compound & system & method & work function Φ [eV] \\
\hline
La$_3$In$_2$Ge & (10-10) surface slab, about 9 Å thick (on the ordered crystal's own axes), with Al for the outermost In & GGA-PBEsol & 2.97 \\